Computed values

* methylated a-SiO2 representing SiOCH, with surface densities of 2.8 nm⁻² for Si-CH3 and 1.4 nm⁻² for OH, reaction O-H* + NiCp2 → O-Ni(C5H5)* + CpH (NiCp2 = bis(cyclopentadienyl)nickel), 1.45 nm² surface unit cell: r²SCAN+rVV10 (remark: one patch of a glass that a learned potential made; the slab may have a lower form) length of the Ni-O bond created by the reaction, measured in the product 1.77 Å